Calculated properties

Compound	Symmetry	Case	Method	Remark	Result
TaV3O8	#38	[010] axis strained uniaxially by +0.5%	DFT (PBEsol)	-	unit cell dimension a 5.911 Å; b-axis length 5.750 Å; cell length c 8.472 Å; D_calc 5.326 g/cc; average nearest-neighbour interatomic distance 1.819 Å; shortest V nearest-neighbour distance 1.680 Å
CoRu	#166	-	DFT (PBEsol)	not the ground state	volume per atom 11.8 Å³/atom